Computed values

| formula | system | method | strain-induced change in total energy [meV per atom] | average in-plane normal stress (+ tensile, − compressive) [GPa] |
|---|---|---|---|---|
| double perovskite NbScBa$_2$O$_6$ | +1.6% biaxial strain in the (001) plane | PBEsol | 6.631 | 4.942 |